When a (001)-oriented Al₂Zn₃Pd₂ surface (space group C2/m) (d_slab = 12.6 Å) is calculated with PBEsol, the WF is 4.3 eV.

When a (010)-oriented Cu₅Sc₆Mg surface (space group Cmmm) (d_slab = 13.8 Å) is calculated with r2SCAN, the WF is 3.5 eV.

When a (101̄0)-oriented GaPdU surface (space group P6̄2m) (d_slab = 5.9 Å) is calculated with LDA, the WF is 3.4 eV.

When a (110)-oriented ordered Mg₀.₅Zn₀.₅Ag surface (space group Fm3̄m) (d_slab = 11.3 Å) is calculated with HSE06, the WF is 4.3 eV.

When a (110)-oriented RhLaCa₂ surface (space group Cmcm) (d_slab = 7.5 Å) is calculated with r2SCAN+SOC, the WF is 2.8 eV.

We ran HISS on a thin (101)-oriented layer of Ta₃B₂ (with a thickness of about 9 Å) and found that its WF is 3.9 eV.

We ran r2SCAN on a (101̄0)-oriented Sn₃Pd₂RhY₃ surface (space group P6̄2m) (d_slab = 13.0 Å) and found that its WF is 3.2 eV.

We ran LDA on a (100)-oriented Ni₂PtFe₃ surface (space group Cmmm) (d_slab = 3.6 Å) and found that its WF is 4.9 eV.

When a (110) film of Zr5In3 (about 8 Å thick ({101} on the underlying tetragonal axes), with Ga for the outermost In) is calculated with HSE06, the WF is 4.0 eV.

When a (110)-oriented CoY₃Te surface (space group P2₁/m) (d_slab = 10.4 Å) is calculated with SG4, the WF is 3.1 eV.

When the (10-10) surface of Ba2Pt4InSn (space group P-3m1) (8.0 Å film) is calculated with HSE12, the WF is 3.3 eV.

When a thin (101̄0)-oriented layer of CuTi₆Te₂ (≈12-Å-thick layer with the outermost Ti substituted by Hf, indices in the ordered crystal's lattice basis) is calculated with mBEEF (remark: doubtful), the WF is 3.7 eV.